Simulation summary

[r2SCAN] orthorhombic YIrB4 (space group Pbam, no. 55): interband imaginary permittivity ε″ at 0.5 eV = 25, interband imaginary permittivity ε″ at 0.75 eV = 23, interband imaginary permittivity ε″ at 1 eV = 15, interband imaginary permittivity ε″ at 1.25 eV = 16, interband imaginary permittivity ε″ at 1.5 eV = 14, interband imaginary permittivity ε″ at 2 eV = 9.3